Computed values

compound & method & remark & result \\
\hline
amorphous Hf43Zr33Al24 oxide & r2SCAN+rVV10 & a learned potential made the glass & mass density 6.882 g/cm^3; elastic modulus 140 GPa; mean number of nearest neighbours around a cation 6.00; average bond length 2.056 Å; ΔE$_f$ -3.58 eV per atom \\
amorphous Si78K22 oxide & r2SCAN+rVV10 & a learned potential made the glass & mass density 2.245 g/cm^3; elastic modulus 45.0 GPa; mean number of nearest neighbours around a cation 4.51; average bond length 2.011 Å; ΔE$_f$ -2.89 eV per atom \\
amorphous Ge29As25Se46 & r2SCAN+rVV10 & a learned potential made the glass & mass density 4.506 g/cm^3; elastic modulus 23.6 GPa; mean coordination 2.83; average bond length 2.430 Å; ΔE$_f$ -0.0978 eV per atom \\
glassy aluminum tantalum hafnium oxide (Al$_{0.44}$Ta$_{0.39}$Hf$_{0.17}$O$_{1.975}$) & r2SCAN+rVV10 & a learned potential made the glass & mass density 6.611 g/cm^3; elastic modulus 128 GPa; mean number of nearest neighbours around a cation 5.39; average bond length 1.945 Å; ΔE$_f$ -3.21 eV per atom \\